Calculated properties

When the reaction O-H* + Ru(acac)2(CO)2 → O-Ru(acac)(CO)2* + Hacac (Ru(acac)2(CO)2 = bis(acetylacetonato)dicarbonylruthenium) at a full inhibitor layer of acetic acid (bound by AcOH + OH* → C2H3O2* + H2O; 0.7 per nm²) on methylated a-SiO$_{2}$ (SiOCH model) with 2.8 Si-CH$_{3}$ and 1.4 OH per nm² (1.45 nm² supercell, gas pressure 10 Pa) is calculated with transition-state theory on r2SCAN+rVV10 (remark: not checked against measurements; one patch of a glass that a learned potential made; the slab may have a lower form; with estimated vibrations), the E$_{a}$,des of the gaseous product at 250 °C (Arrhenius) is 0.85 eV, the log10 of the prefactor of desorption of the gaseous product in s⁻¹ at 250 °C is 18.8 and the decadic logarithm of the rate constant for release of the gaseous product from the surface in s⁻¹ at 250 °C is 10.7.